Calculated properties

SrAl2S4 (I422) by HSE06+BSE -> Eb^exc of the direct-exciton ground state 0.343 eV, RI at 589 nm (incl. excitons) 2.328
CaTiO3 (R-3), lattice parameters set to CaZrO3 values by HSE06+BSE -> Eb^exc of the direct-exciton ground state 1.116 eV, excitation energy of the lowest-lying bright excitonic state 4.015 eV, RI at 589 nm (incl. excitons) 2.198; vs measured: unstrained CaTiO3 (perovskite, Pnma): refractive index 2.34 (mean index)